Simulation summary

pair of neutral Ba and Ir atoms in vacuum, lowest electronic state found, head-on collision, by centre-of-mass energy by scalar-relativistic LDA (remark: not checked against measurements) -> distance of closest approach (at 300 eV) 1.016 Å, distance of closest approach (at 1000 eV) 0.768 Å, distance of closest approach (at 3000 eV) 0.567 Å
pair of neutral Al and Ca atoms in vacuum, lowest electronic state found, head-on collision, by centre-of-mass energy by scalar-relativistic LDA (remark: not checked against measurements) -> distance of closest approach (at 1 eV) 2.094 Å, distance of closest approach (at 3 eV) 1.882 Å, distance of closest approach (at 10 eV) 1.531 Å, distance of closest approach (at 30 eV) 1.233 Å, distance of closest approach (at 100 eV) 0.932 Å, distance of closest approach (at 300 eV) 0.643 Å
pair of neutral Cu and Tc atoms in vacuum, lowest electronic state found, head-on collision, by centre-of-mass energy by scalar-relativistic CCSD(T) (remark: not checked against measurements; less sure, as one determinant describes the pair poorly) -> distance of closest approach (at 10 eV) 1.538 Å, distance of closest approach (at 30 eV) 1.298 Å, distance of closest approach (at 100 eV) 1.038 Å, distance of closest approach (at 300 eV) 0.814 Å
an isolated pair of neutral P and As atoms, lowest electronic state found, head-on collision, by centre-of-mass energy by scalar-relativistic MP2 (remark: not checked against measurements) -> distance of closest approach (at 1 eV) 1.579 Å, distance of closest approach (at 3 eV) 1.527 Å, distance of closest approach (at 10 eV) 1.406 Å, distance of closest approach (at 30 eV) 1.221 Å, distance of closest approach (at 100 eV) 0.949 Å, distance of closest approach (at 300 eV) 0.711 Å
pair of neutral In and Te atoms in vacuum, lowest electronic state found, head-on collision, by centre-of-mass energy by scalar-relativistic LDA (remark: not checked against measurements) -> distance of closest approach (at 1000 eV) 0.730 Å, distance of closest approach (at 3000 eV) 0.527 Å
pair of neutral Co and Mo atoms in vacuum, lowest electronic state found, head-on collision, by centre-of-mass energy by scalar-relativistic r2SCAN (remark: not checked against measurements) -> distance of closest approach (at 300 eV) 0.798 Å, distance of closest approach (at 1000 eV) 0.599 Å, distance of closest approach (at 3000 eV) 0.420 Å
pair of neutral B and As atoms in vacuum, lowest electronic state found, head-on collision, by centre-of-mass energy by scalar-relativistic Hartree-Fock (remark: not checked against measurements) -> distance of closest approach (at 1000 eV) 0.3464 Å, distance of closest approach (at 3000 eV) 0.2082 Å
pair of neutral S and Pd atoms in vacuum, lowest electronic state found, head-on collision, by centre-of-mass energy by scalar-relativistic Hartree-Fock (remark: not checked against measurements) -> distance of closest approach (at 1 eV) 1.804 Å, distance of closest approach (at 3 eV) 1.683 Å, distance of closest approach (at 10 eV) 1.485 Å, distance of closest approach (at 30 eV) 1.261 Å, distance of closest approach (at 100 eV) 1.007 Å, distance of closest approach (at 300 eV) 0.792 Å
pair of neutral Zn and Rh atoms in vacuum, lowest electronic state found, head-on collision, by centre-of-mass energy by scalar-relativistic Hartree-Fock (remark: not checked against measurements) -> distance of closest approach (at 1000 eV) 0.613 Å, distance of closest approach (at 3000 eV) 0.442 Å
pair of neutral Nb and Mo atoms in vacuum, lowest electronic state found, head-on collision, by centre-of-mass energy by scalar-relativistic r2SCAN (remark: not checked against measurements) -> distance of closest approach (at 1000 eV) 0.666 Å, distance of closest approach (at 3000 eV) 0.4729 Å
an isolated pair of neutral B and Os atoms, lowest electronic state found, head-on collision, by centre-of-mass energy by scalar-relativistic r2SCAN (remark: not checked against measurements; lacks spin-orbit coupling, which matters here) -> distance of closest approach (at 1 eV) 1.352 Å, distance of closest approach (at 3 eV) 1.305 Å, distance of closest approach (at 10 eV) 1.195 Å, distance of closest approach (at 30 eV) 1.037 Å, distance of closest approach (at 100 eV) 0.818 Å, distance of closest approach (at 300 eV) 0.616 Å
pair of neutral He and Ag atoms in vacuum, lowest electronic state found, head-on collision, by centre-of-mass energy by scalar-relativistic MP2 (remark: not checked against measurements) -> distance of closest approach (at 1 eV) 1.752 Å, distance of closest approach (at 3 eV) 1.413 Å, distance of closest approach (at 10 eV) 1.122 Å, distance of closest approach (at 30 eV) 0.881 Å, distance of closest approach (at 100 eV) 0.632 Å, distance of closest approach (at 300 eV) 0.4437 Å
pair of neutral Ge and Ru atoms in vacuum, lowest electronic state found, head-on collision, by centre-of-mass energy by scalar-relativistic r2SCAN (remark: not checked against measurements) -> distance of closest approach (at 1 eV) 1.716 Å, distance of closest approach (at 3 eV) 1.657 Å, distance of closest approach (at 10 eV) 1.525 Å, distance of closest approach (at 30 eV) 1.336 Å, distance of closest approach (at 100 eV) 1.091 Å, distance of closest approach (at 300 eV) 0.853 Å
pair of neutral Be and Re atoms in vacuum, lowest electronic state found, head-on collision, by centre-of-mass energy by scalar-relativistic LDA (remark: not checked against measurements; lacks spin-orbit coupling, which matters here) -> distance of closest approach (at 1 eV) 1.553 Å, distance of closest approach (at 3 eV) 1.449 Å, distance of closest approach (at 10 eV) 1.248 Å, distance of closest approach (at 30 eV) 1.027 Å, distance of closest approach (at 100 eV) 0.786 Å
an isolated pair of neutral Ar and Se atoms, lowest electronic state found, head-on collision, by centre-of-mass energy by scalar-relativistic ωB97M-V (remark: not checked against measurements) -> distance of closest approach (at 1 eV) 2.435 Å, distance of closest approach (at 3 eV) 1.896 Å, distance of closest approach (at 10 eV) 1.582 Å, distance of closest approach (at 30 eV) 1.321 Å, distance of closest approach (at 100 eV) 1.035 Å, distance of closest approach (at 300 eV) 0.765 Å
an isolated pair of neutral Al and Ni atoms, lowest electronic state found, head-on collision, by centre-of-mass energy by scalar-relativistic LDA (remark: not checked against measurements) -> distance of closest approach (at 1000 eV) 0.4457 Å, distance of closest approach (at 3000 eV) 0.2956 Å
pair of neutral Sr and Cs atoms in vacuum, lowest electronic state found, head-on collision, by centre-of-mass energy by scalar-relativistic LDA (remark: not checked against measurements) -> distance of closest approach (at 1000 eV) 0.703 Å, distance of closest approach (at 3000 eV) 0.4971 Å
pair of neutral Mg and Ge atoms in vacuum, lowest electronic state found, head-on collision, by centre-of-mass energy by scalar-relativistic ωB97M-V (remark: not checked against measurements) -> distance of closest approach (at 1000 eV) 0.4558 Å, distance of closest approach (at 3000 eV) 0.3018 Å
pair of neutral Hf and Ta atoms in vacuum, lowest electronic state found, head-on collision, by centre-of-mass energy by scalar-relativistic PBE0 (remark: not checked against measurements; lacks spin-orbit coupling, which matters here) -> distance of closest approach (at 1 eV) 1.825 Å, distance of closest approach (at 3 eV) 1.750 Å, distance of closest approach (at 10 eV) 1.612 Å, distance of closest approach (at 30 eV) 1.424 Å, distance of closest approach (at 100 eV) 1.187 Å
pair of neutral Br and Ir atoms in vacuum, lowest electronic state found, head-on collision, by centre-of-mass energy by scalar-relativistic r2SCAN (remark: not checked against measurements) -> distance of closest approach (at 300 eV) 0.930 Å, distance of closest approach (at 1000 eV) 0.689 Å, distance of closest approach (at 3000 eV) 0.508 Å
an isolated pair of neutral C and Ag atoms, lowest electronic state found, head-on collision, by centre-of-mass energy by scalar-relativistic r2SCAN (remark: not checked against measurements) -> distance of closest approach (at 1000 eV) 0.4127 Å, distance of closest approach (at 3000 eV) 0.2656 Å
an isolated pair of neutral Na and P atoms, lowest electronic state found, head-on collision, by centre-of-mass energy by scalar-relativistic LDA (remark: not checked against measurements) -> distance of closest approach (at 1000 eV) 0.362 Å, distance of closest approach (at 3000 eV) 0.2228 Å
pair of neutral Ge and Lu atoms in vacuum, lowest electronic state found, head-on collision, by centre-of-mass energy by scalar-relativistic ωB97M-V (remark: not checked against measurements) -> distance of closest approach (at 1000 eV) 0.660 Å, distance of closest approach (at 3000 eV) 0.4835 Å
pair of neutral O and Te atoms in vacuum, lowest electronic state found, head-on collision, by centre-of-mass energy by scalar-relativistic MP2 (remark: not checked against measurements) -> distance of closest approach (at 1000 eV) 0.4729 Å, distance of closest approach (at 3000 eV) 0.3053 Å
pair of neutral B and Mo atoms in vacuum, lowest electronic state found, head-on collision, by centre-of-mass energy by scalar-relativistic r2SCAN (remark: not checked against measurements) -> distance of closest approach (at 1 eV) 1.436 Å, distance of closest approach (at 3 eV) 1.358 Å, distance of closest approach (at 10 eV) 1.207 Å, distance of closest approach (at 30 eV) 1.017 Å, distance of closest approach (at 100 eV) 0.791 Å, distance of closest approach (at 300 eV) 0.579 Å
an isolated pair of neutral W and Re atoms, lowest electronic state found, head-on collision, by centre-of-mass energy by scalar-relativistic ωB97M-V (remark: not checked against measurements; lacks spin-orbit coupling, which matters here) -> distance of closest approach (at 1 eV) 1.744 Å, distance of closest approach (at 3 eV) 1.683 Å, distance of closest approach (at 10 eV) 1.560 Å, distance of closest approach (at 30 eV) 1.403 Å, distance of closest approach (at 100 eV) 1.190 Å
pair of neutral He and Sr atoms in vacuum, lowest electronic state found, head-on collision, by centre-of-mass energy by scalar-relativistic r2SCAN (remark: not checked against measurements) -> distance of closest approach (at 1 eV) 1.976 Å, distance of closest approach (at 3 eV) 1.612 Å, distance of closest approach (at 10 eV) 1.266 Å, distance of closest approach (at 30 eV) 0.949 Å, distance of closest approach (at 100 eV) 0.647 Å, distance of closest approach (at 300 eV) 0.4359 Å
pair of neutral Mo and I atoms in vacuum, lowest electronic state found, head-on collision, by centre-of-mass energy by scalar-relativistic MP2 (remark: not checked against measurements) -> distance of closest approach (at 1 eV) 2.028 Å, distance of closest approach (at 3 eV) 1.944 Å, distance of closest approach (at 10 eV) 1.770 Å, distance of closest approach (at 30 eV) 1.540 Å, distance of closest approach (at 100 eV) 1.245 Å, distance of closest approach (at 300 eV) 0.971 Å
pair of neutral Ba and Ta atoms in vacuum, lowest electronic state found, head-on collision, by centre-of-mass energy by scalar-relativistic CCSD(T) (remark: not checked against measurements) -> distance of closest approach (at 300 eV) 1.013 Å, distance of closest approach (at 1000 eV) 0.756 Å
pair of neutral Ga and Rh atoms in vacuum, lowest electronic state found, head-on collision, by centre-of-mass energy by scalar-relativistic LDA (remark: not checked against measurements) -> distance of closest approach (at 1 eV) 1.666 Å, distance of closest approach (at 3 eV) 1.612 Å, distance of closest approach (at 10 eV) 1.488 Å, distance of closest approach (at 30 eV) 1.314 Å, distance of closest approach (at 100 eV) 1.077 Å, distance of closest approach (at 300 eV) 0.844 Å
an isolated pair of neutral C and Au atoms, lowest electronic state found, head-on collision, by centre-of-mass energy by scalar-relativistic LDA (remark: not checked against measurements) -> distance of closest approach (at 1 eV) 1.380 Å, distance of closest approach (at 3 eV) 1.332 Å, distance of closest approach (at 10 eV) 1.222 Å, distance of closest approach (at 30 eV) 1.063 Å, distance of closest approach (at 100 eV) 0.851 Å, distance of closest approach (at 300 eV) 0.657 Å
an isolated pair of neutral Li and Re atoms, lowest electronic state found, head-on collision, by centre-of-mass energy by scalar-relativistic MP2 (remark: not checked against measurements) -> distance of closest approach (at 300 eV) 0.533 Å, distance of closest approach (at 1000 eV) 0.3499 Å, distance of closest approach (at 3000 eV) 0.2197 Å